We ran PBEsol+DMFT on Ta2MoC2Si [I4mm, No. 107] and found that its largest lasting moment of a d shell in the paramagnet is 0.130 μB, its largest instantaneous moment of a d shell is 1.720 μB and its mass enhancement of the quasiparticles is 1.043.
When Ba2BN2H [R-3m] is calculated with DFT-HSE06, the formation energy is -0.95 eV per atom.
When Cs2SiClBr5 [I4mm, No. 107] is calculated with PET-OMAD-S+D3(BJ) (machine-learned potential), the elastic constant C44 is 12.26 GPa, the Poisson's ratio (Hill average) is 0.255, the longitudinal speed of sound in a polycrystal is 2.518 km/s, the transverse speed of sound in a polycrystal is 1.443 km/s and the elastic Debye temperature is 154.2 K.
We ran rSCAN on LaRhNiGa2 [I-4m2, No. 119] and found that its volume is 18.2 Å³ per atom.
When TaHf2Mo3Al2 [C2] is calculated with DFT-PBEsol (remark: doubtful), the electron-phonon coupling constant λ is 1.793 and the electrons' mean free path at 300 K is 0.947 nm.
We ran PET-MAD-S 1.6 (machine-learned potential) on SrHgSn [P63mc, No. 186] (-1% axial strain in the [0001] direction) and found that its volume is 29.1 Å³ per atom.
We ran DFT-r2SCAN on NbOsAs [F-43m, No. 216] and found that its hole mass (harmonic mean over directions) is 0.488 m_e.
When Al3GaAsSb3 [Pmm2, No. 25] is calculated with DFT-HSE06, the volume is 27.6 Å³ per atom.
We ran DFT-PBEsol on NaIn2I3 [Immm, No. 71] ((010) in-plane biaxial strain of -4.5%) and found that its theoretical band gap is 1.07 eV.
When Cd2Nb2S7 [C2/m] is calculated with DFT-HSE06, the formation energy is -0.73 eV per atom.
We ran MACE-MPA-0 (machine-learned potential) on CaCu2Se2 [P-3m1] and found that its formation energy is -0.85 eV per atom.
We ran vdW-DF-cx on Rh2In3 [P-3m1] and found that its density of states within about 0.2 eV of the Fermi level is 0.642 states/eV per atom.
When NiAs-type NbS [P63/mmc, No. 194] is calculated with rSCAN, the density of states within about 0.2 eV of the Fermi level is 0.660 states/eV per atom and the mean Fermi velocity is 5.502 10⁵ m/s.
When ZrCuSn [P-6m2, No. 187] is calculated with DFT-PBEsol (remark: doubtful), the resistivity from phonons at 300 K (in the basal plane) is 122.8 μΩ cm, the resistivity from phonons at 300 K (along c) is 80.12 μΩ cm, the electron-phonon coupling constant λ is 0.378 and the electrons' mean free path at 300 K is 5.987 nm.
We ran MS2 on InAlBAs3 [P3m1] and found that its density of states within about 0.2 eV of the Fermi level is 0.037 states/eV per atom.
When SrMgBiH [P4/nmm, No. 129] is calculated with DFT-r2SCAN, the mean electron effective mass is 0.34 electron masses.